{"compound": "splitting of chemisorbed PCH₃ into adsorbed CH₃ and a phosphorus adatom on Al-terminated θ-CuAl₂(001)", "method": "rev-vdW-DF2", "remark": "not checked against measurements", "energy change of the surface reaction, each species adsorbed on its own [eV]": -0.45}